We ran HSE06 on r2SCAN geometries on an O atom (bonded to 1 In and 2 Ga at 1.80 to 2.25 Å) in amorphous InGaZnO4 (cooled at 3 K/ps) (defect-free, quenched sample 2) (remark: such values missed their lab check; a learned potential made the glass; the sign means little, as η is near 1) and found that its ¹⁷O QCC (C_Q) is 5.60 MHz.